Task: estimate the rVV10 result for Tl<sub>2</sub>Ga<sub>2</sub>S<sub>3</sub>Te [P3m1, no. 156].
Answer: calculated direct gap E<sub>g</sub>,dir 0.282 eV